First-principles data

| Formula | System | Method | Remark | Result |
|---|---|---|---|---|
| reaction Ru(chd)(CO)3* → Ru(chd)(CO)2* + CO* on Al-terminated RuAl(100) | chd: 1,3-cyclohexadiene | rev-vdW-DF2 | this method missed its lab check; an adsorbed state has a lower form, perhaps behind a barrier; DFT didn't follow the whole path | activation energy (Ea) relative to the adsorbed reactant state 0.32 eV |
| elementary step N2H4* → 2NH2* on the Cu(111) surface | - | optB88-vdW//rev-vdW-DF2 | the same calculation in rev-vdW-DF2 missed its lab check | activation energy (Ea) relative to the adsorbed reactant state 0.78 eV; ETS − E(gas-phase reactant) -0.05 eV |
| reaction iPr-dad* → 2 CH3CH(CH3)NCH* on Al/Ni-terminated NiAl(110) | iPr-dad: 1,4-diisopropyl-1,4-diazabutadiene | optB88-vdW//rev-vdW-DF2 | the same calculation in rev-vdW-DF2 missed its lab check | activation energy (Ea) relative to the adsorbed reactant state 0.85 eV; ETS − E(gas-phase reactant) -1.40 eV |
| dissociation of adsorbed HF into F* and H* on Mo(321) at a F precoverage of 10.8 nm⁻² | 1.11 nm² cell | optB88-vdW//rev-vdW-DF2 | the same calculation in rev-vdW-DF2 missed its lab check on clean surfaces' barriers; the barrier may be too high, as the path starts above the reactants' lowest state | activation energy (Ea) relative to the adsorbed reactant state 0.72 eV; Ea of the reverse step, with the products adsorbed apart as the reference 1.41 eV; ETS − E(gas-phase reactant) 0.43 eV |
| the reaction N(CH3)2* → CH3NCH2* + H* on Al/Co-terminated CoAl(110) | - | optB88-vdW//rev-vdW-DF2 | the same calculation in rev-vdW-DF2 missed its lab check | activation energy (Ea) relative to the adsorbed reactant state 0.38 eV |
| SiI2CH2CHCH2* → CH2CHCH2* + SiI2* reaction on silicon-terminated MnP-type RhSi(011) (axes b < a < c) | - | r2SCAN+rVV10//rev-vdW-DF2 | the same calculation in rev-vdW-DF2 missed its lab check; the barrier may be far too high, as the path may not begin at the reactant's lowest pose | activation energy (Ea) relative to the adsorbed reactant state 0.75 eV |
| elementary step cyclo[C(CHCH3)CHCHCHCH]* → cyclo[C(CHCH2)CHCHCHCH]* + H* over Si-terminated IrSi(011) (lattice parameters b < a < c) | - | r2SCAN+rVV10//rev-vdW-DF2 | the same calculation in rev-vdW-DF2 missed its lab check | activation energy (Ea) relative to the adsorbed reactant state 1.24 eV; ETS − E(gas-phase reactant) -1.42 eV |
| dissociation of H from adsorbed SiHOC(CH3)(CHC(CH3)(O)), leaving SiOC(CH3)(CHC(CH3)(O))* with H* also adsorbed, at Ir(211) | - | r2SCAN+rVV10//rev-vdW-DF2 | the same calculation in rev-vdW-DF2 missed its lab check | activation energy (Ea) relative to the adsorbed reactant state 0.88 eV |
| H-transfer step from adsorbed CH2CHC to the Ru(10-15) surface, CH2CHC* → CHCHC* + H* | - | rev-vdW-DF2 | this method missed its lab check | activation energy (Ea) relative to the adsorbed reactant state 0.34 eV |
| AlI2(ads) → AlI(ads) + I(ads) on IrAl(110) with mixed Al/Ir termination | - | optB88-vdW//rev-vdW-DF2 | the same calculation in rev-vdW-DF2 missed its lab check; DFT didn't follow the whole path | activation energy (Ea) relative to the adsorbed reactant state 0.17 eV |
| Cl atom transfer from adsorbed Nb(CH3)3Cl2 to the Si-terminated NbSi2(10-12) surface, leaving Nb(CH3)3Cl* | - | rev-vdW-DF2 | this method missed its lab check; the barrier may be too low, as DFT didn't follow the whole path | activation energy (Ea) relative to the adsorbed reactant state 0.26 eV; ETS − E(gas-phase reactant) -1.45 eV |
| reaction Al(iPr-amd)(C2H5)* → Al(C2H5)* + iPr-amd* on Al-terminated θ-CuAl2(001) | iPr-amd: N,N'-diisopropylacetamidinate | optB88-vdW//rev-vdW-DF2 | the same calculation in rev-vdW-DF2 missed its lab check; DFT didn't follow the whole path | activation energy (Ea) relative to the adsorbed reactant state 1.12 eV |
| the reaction SiCl3* → SiCl2* + Cl* on Ni/Si-terminated NiSi(010) (axes b < a < c) | - | r2SCAN+rVV10//rev-vdW-DF2 | the same calculation in rev-vdW-DF2 missed its lab check | activation energy (Ea) relative to the adsorbed reactant state 0.12 eV |
| process Mo(NH3)Cl3(a) → Mo(HCl)(NH2)Cl2(a) on a β-Mo2N(001) slab terminated by Mo/N | - | optB88-vdW//rev-vdW-DF2 | the same calculation in rev-vdW-DF2 missed its lab check; the surface itself rearranges; the barrier may be far too high, as the path may not begin at the reactant's lowest pose; only an estimate, as no saddle converged | activation energy (Ea) relative to the adsorbed reactant state 1.64 eV |
| the reaction SiClF3* → SiClF2* + F* on Si-terminated tetragonal WSi2(112) | - | RPBE//rev-vdW-DF2 | the reactant is unbound in this method, so this means little | activation energy (Ea) relative to the adsorbed reactant state 0.90 eV |
| the reaction PtF6* → PtF5* + F* on Si-terminated PtSi(011) (axes b < a < c) | - | r2SCAN+rVV10//rev-vdW-DF2 | the same calculation in rev-vdW-DF2 missed its lab check; it probably has a faster way to split; further bonds break past the saddle | activation energy (Ea) relative to the adsorbed reactant state 0.06 eV; ETS − E(gas-phase reactant) -7.18 eV |
| reaction Rh(acac)(CO)2* → Rh(CO)2* + acac* on Rh(111) precovered with 1.3 acac per nm² | 1.57 nm² cell, acac: acetylacetonate | RPBE//rev-vdW-DF2 | - | activation energy (Ea) relative to the adsorbed reactant state 0.88 eV; ETS − E(gas-phase reactant) 0.66 eV; ΔEa,app (covered − clean), with gas-phase reference states 0.43 eV |
| CH3NC(CH3)NCH2 ligand detachment from Rh(CH3NC(CH3)NCH2)(CO)2* to give Rh(CO)2* and CH3NC(CH3)NCH2* on the Al/Rh termination of RhAl(110) | - | RPBE//rev-vdW-DF2 | - | activation energy (Ea) relative to the adsorbed reactant state 0.31 eV |
| the reaction CH3C* → CH3* + C* on N/Ti-terminated TiN(100) | - | RPBE//rev-vdW-DF2 | - | activation energy (Ea) relative to the adsorbed reactant state 1.69 eV |
| the reaction (CH3)3CNH* → (CH3)3CN* + H* on Si-terminated Mo5Si3(110) | - | RPBE//rev-vdW-DF2 | - | activation energy (Ea) relative to the adsorbed reactant state 1.40 eV |
| the reaction Ti(C2H5)(CH3)Cl2* → Ti(CH3)Cl2* + C2H5* on Al-terminated γ-TiAl(110) | - | r2SCAN+rVV10//rev-vdW-DF2 | the same calculation in rev-vdW-DF2 missed its lab check; the energy of spin polarization is rev-vdW-DF2's; the slab's lower magnetic state isn't used | activation energy (Ea) relative to the adsorbed reactant state 0.75 eV |
| B–N bond cleavage in adsorbed BN, leaving B* and N*, on tetragonal MoSi2(112) with Si termination | - | RPBE//rev-vdW-DF2 | the surface itself rearranges | activation energy (Ea) relative to the adsorbed reactant state 1.42 eV |
| N(CH3)3 transfer from adsorbed AlH2(N(CH3)3) to the Ni(111) surface (leaving adsorbed AlH2) | - | r2SCAN+rVV10//rev-vdW-DF2 | the same calculation in rev-vdW-DF2 missed its lab check; only an estimate, as no saddle converged; a reactant or product has no intact minimum; further bonds break past the saddle | activation energy (Ea) relative to the adsorbed reactant state 1.08 eV |
| the reaction SiH3OC(CH3)(CHC(CH3)(O))* → acac* + SiH3* on Co(0001) | acac: acetylacetonate | r2SCAN+rVV10//rev-vdW-DF2 | the same calculation in rev-vdW-DF2 missed its lab check; a lower, chelated state may have been missed; the path may rise further; it probably has a faster way to split; only an estimate, as no saddle converged; further bonds break past the saddle | activation energy (Ea) relative to the adsorbed reactant state 0.22 eV |